| compound | space group | system | method | gap in the paramagnetic DMFT spectral function [eV] | DMFT quasiparticle mass enhancement m*/m$_{b}$ | coefficient of the T-linear electronic heat capacity per formula unit in DMFT [mJ/(mol K²)] | maximum persistent local moment μ$_{loc}$ (one Cartesian component, paramagnetic DMFT) [μB] | maximum root-mean-square z component of the instantaneous local moment in DMFT [μB] |
|---|---|---|---|---|---|---|---|---|
| CrFe$_{2}$P$_{3}$ | Pnma | double counting: fixed, bands: pbesol, kelvin: 600 | PBEsol+DMFT at 600 K with a fixed double counting, paramagnetic | 0.0 | 1.98 | 37.4 | 1.15 | 2.23 |